First-principles data

Mo6BGe2 in P-31m by PBEsol (remark: doubtful: the cell and its end members may not have kept one structure) → ΔH_mix relative to Mo2Ge (P-31m) and Mo2B (P-31m) -25.08 meV atom⁻¹